Computed values

Zn4S2TeSe [I-4], 1 + 1 superlattice by PET-OMat-S (machine-learned potential) => volume per atom 23 Å³ per atom
CaMgPb2P4 [I-4], 1 + 1 superlattice by HSE06 hybrid DFT => volume per atom 28 Å³ per atom
tetragonal AlNb2W [P4/mmm, No. 123] by PET-MAD-S 1.6 (machine-learned potential) => volume per atom 17 Å³ per atom
orthorhombic CrVW6 [Pmmm, No. 47], superlattice with a 1 + 1 repeat by DFT (PBEsol) => volume per atom 15 Å³ per atom